DFT results

MACE-MPA-0 (machine-learned potential) gives GePt3Sr2 in R-3m an elastic constant C44 of 22.11 GPa, a Poisson's ratio (Hill average) of 0.331, a longitudinal speed of sound in a polycrystal of 3.537 km/s, a transverse speed of sound in a polycrystal of 1.777 km/s and an elastic Debye temperature of 217.1 K. PET-OMAD-S (machine-learned potential) gives In2AlSb3 in I-4m2 an elastic constant C44 of 30.89 GPa, a Poisson's ratio (Hill average) of 0.283, a Vickers hardness (empirical estimate) of 3.513 GPa, a longitudinal speed of sound in a polycrystal of 3.817 km/s, a transverse speed of sound in a polycrystal of 2.100 km/s and an elastic Debye temperature of 218.1 K. MACE-MPA-0 (machine-learned potential) gives Be3Mg5S6Se2 in P3m1 an elastic constant C44 of 12.52 GPa, a Poisson's ratio (Hill average) of 0.351, a longitudinal speed of sound in a polycrystal of 5.928 km/s, a transverse speed of sound in a polycrystal of 2.842 km/s and an elastic Debye temperature of 346.4 K. MACE-MPA-0 (machine-learned potential) predicts that Ga2LaSb in P4/mmm has an elastic constant C44 of 31.60 GPa, a Poisson's ratio (Hill average) of 0.312, a longitudinal speed of sound in a polycrystal of 3.587 km/s, a transverse speed of sound in a polycrystal of 1.876 km/s and an elastic Debye temperature of 214.6 K.